tantalum molybdenum silicide (Ta5MoSi2) [P-4m2]
functional: GGA-PBEsol
remark: doubtful
bulk resistivity at room temperature: 109.5 micro-ohm cm

potassium calcium cadmium antimonide (K2CaCdSb2) [P-4m2]
functional: HLE17
electron effective mass: 0.17 m_0

2H-AlAuO2 [P63/mmc]
functional: r2SCAN+SOC
computed smallest valence-to-conduction band gap at the same k-point: 1.984 eV

cesium scandium sulfide (CsScS2) [C2/c]
functional: r2SCAN meta-GGA
static relative permittivity: 7.6